Ca3Sc2Ti3O12 (calcium scandium titanium oxide) (space group Ia-3d, no. 230) by r2SCAN meta-GGA → density ρ 3.57 g cm⁻³, energy relative to the most stable decomposition products 2 meV per atom, cohesion energy 6.67 eV per atom
CuAl2-type Zr2Ni by r2SCAN meta-GGA → density ρ 7.29 g cm⁻³, energy relative to the most stable decomposition products -1 meV per atom, cohesion energy 5.65 eV per atom, density of states at the Fermi energy 0.94 per eV per atom [measured: density 7.234 g/cm³ (single crystal, 293 K)]